Computed values

- Mg+V co-substituted AlN in the zinc blende structure (cation site fractions: Mg 4.17%, V 2.08%), stress-free, one quasi-random Al45Mg2VN48 cell: r²SCAN (remark: not checked against measurements) total energy difference with respect to the wurtzite phase 60.0 meV per formula unit
- reaction MoCp(CO)2(NO)* → Mo(cyclo[CCHCHCHCH])(CO)2(NO)* + H* on Mo(111): harmonic transition-state theory on RPBE//rev-vdW-DF2 (remark: the barrier may be too low, as DFT didn't follow the whole path; it probably has a faster way to split) decadic logarithm of the forward rate coefficient in s⁻¹ at 200 °C 5.1, decadic logarithm of the forward rate coefficient in s⁻¹ at 300 °C 6.7, decadic logarithm of the forward rate coefficient in s⁻¹ at 400 °C 7.8, log10 of the reverse reaction rate per site in s⁻¹ at unit coverages and 300 °C 9.2, log10 γ at 300 °C, γ = reaction probability per gas-surface collision 0.0